First-principles data

RhHg2 [P4/mmm, No. 123], zinc substituting for mercury, substitution level 1/16; WC; density of states within about 0.4 eV of the Fermi level: 0.399 states/eV per atom
V2Mo2Al3 [R-3m, No. 166], tungsten substituting for molybdenum, substitution level 1/8; HISS; density of states within about 0.4 eV of the Fermi level: 0.396 states/eV per atom
Mg14InGa [P4/mmm, No. 123], neutral nitrogen interstitial defect, 64-atom supercell; PBEsol (remark: doubtful); density of states within about 0.4 eV of the Fermi level: 0.379 states/eV per atom
Ni6In2SnSb [P2], Al substituting for In (site 2 of 2), 1 in 6; rev-vdW-DF2; density of states within about 0.4 eV of the Fermi level: 0.614 states/eV per atom
CrSn2 [Fddd, No. 70]; r²SCAN (remark: not the ground state); density of states within about 0.4 eV of the Fermi level: 0.572 states/eV per atom; spin polarisation near the Fermi level: 10.34 %; largest spin moment on one atom: 3.815 μB
ZrIBr2 [Cmcm, No. 63], selenium substituting for bromine, substitution level 1/16; r²SCAN+D3(BJ); density of states within about 0.4 eV of the Fermi level: 0.180 states/eV per atom
Sr3CaAg8Al8 [I4mm, No. 107]; HISS; density of states within about 0.4 eV of the Fermi level: 0.423 states/eV per atom; energy of mixing from SrAg2Al2 and CaAg2Al2 in the P4/nmm structure: -0.026 meV/atom
Zr5Sn3P [P6_3/mcm, No. 193]; HSE06; density of states within about 0.4 eV of the Fermi level: 0.404 states/eV per atom
Ni5Cu4 [I4/mmm]; r²SCAN; density of states within about 0.4 eV of the Fermi level: 0.953 states/eV per atom; spin polarisation near the Fermi level: -61.20 %; largest spin moment on one atom: 0.583 μB
Ag2SnSb [P2_1/m, No. 11]; r²SCAN+SOC; density of states within about 0.4 eV of the Fermi level: 0.349 states/eV per atom
delta′-Ti2N [I41/amd], Au substituting for Ti, 1 in 20; PBEsol; density of states within about 0.4 eV of the Fermi level: 0.545 states/eV per atom
ZrCu4Al [F-43m, No. 216], cadmium substituting for aluminum, x_Cd = 12.5%; r²SCAN+SOC; density of states within about 0.4 eV of the Fermi level: 0.493 states/eV per atom
Zr2O [P-3m1, No. 164]; rMS-RPBEl; density of states within about 0.4 eV of the Fermi level: 0.337 states/eV per atom
Sr4MgZn3 [Pmm2, No. 25]; vdW-DF3-opt2; density of states within about 0.4 eV of the Fermi level: 0.925 states/eV per atom
PtNiSb4 [P2/m], neutral Ni vacancy, 24-atom cell; r²SCAN; density of states within about 0.4 eV of the Fermi level: 0.395 states/eV per atom
Ti5MoN6 [I4/mmm, No. 139]; r²SCAN; density of states within about 0.4 eV of the Fermi level: 0.728 states/eV per atom; energy of mixing from MoN and TiN in the Pm-3m structure: -16.56 meV/atom
Ca2Pt4Ga3Al [P-4m2, No. 115]; PBEsol; density of states within about 0.4 eV of the Fermi level: 0.406 states/eV per atom
Sr3CuSn3 [P-1, No. 2], neutral hydrogen interstitial defect, 28-atom supercell; PBEsol; density of states within about 0.4 eV of the Fermi level: 0.397 states/eV per atom
Sc3Zr3MnSb2 [P-62m]; r²SCAN; density of states within about 0.4 eV of the Fermi level: 0.841 states/eV per atom; spin polarisation near the Fermi level: 34.19 %; largest spin moment on one atom: 2.963 μB
SrRh2SiGe [Cmme, No. 67], aluminum substituting for silicon, substitution level 1/6; r²SCAN+SOC; density of states within about 0.4 eV of the Fermi level: 0.443 states/eV per atom
MoIrSi [Pnma, No. 62], arsenic substituting for silicon, substitution level 1/8; HSE06 (remark: doubtful: the cell isn't fully relaxed); density of states within about 0.4 eV of the Fermi level: 0.492 states/eV per atom
TiSi4TaC6 [P3m1, No. 156], germanium substituting for silicon (site 1 of 4), substitution level 1/16; mTASK; density of states within about 0.4 eV of the Fermi level: 0.147 states/eV per atom
Ba2ScSnO6 [Fm-3m, No. 225], hafnium substituting for tin, substitution level 1/4; PBEsol; density of states within about 0.4 eV of the Fermi level: 0.719 states/eV per atom
Nb4Mo5 [I4/mmm, No. 139], hafnium substituting for niobium, substitution level 1/12; WC; density of states within about 0.4 eV of the Fermi level: 0.644 states/eV per atom